{"compound": "diffusion of the pair of substitutional B and a vacancy on Si sites along the (103)[010] symmetric tilt grain boundary in C11b MoSi2", "method": "RPBE", "remark": "not checked against measurements", "segregation energy from the same defect in bulk MoSi2 (negative if bound) [eV]": -1.98}